First-principles data

HSE06 predicts that SnPb2O6 [C2/m, #12] has a longitudinal wave speed cL in a polycrystal of 4.423 km s⁻¹, a shear sound speed (polycrystalline) of 2.200 km s⁻¹ and a Debye temperature derived from elastic moduli of 305.6 K.
PBEsol gives SrAlGaS4 [I222] a longitudinal wave speed cL in a polycrystal of 4.704 km s⁻¹, a shear sound speed (polycrystalline) of 2.747 km s⁻¹ and a Debye temperature derived from elastic moduli of 319.9 K.
PBEsol gives WTaGe2Si2 [Amm2, #38] a longitudinal wave speed cL in a polycrystal of 6.136 km s⁻¹, a shear sound speed (polycrystalline) of 3.831 km s⁻¹ and a Debye temperature derived from elastic moduli of 514.1 K.
r²SCAN gives YGaO3 [R3c, #161] a longitudinal wave speed cL in a polycrystal of 6.474 km s⁻¹, a shear sound speed (polycrystalline) of 3.552 km s⁻¹ and a Debye temperature derived from elastic moduli of 526.0 K.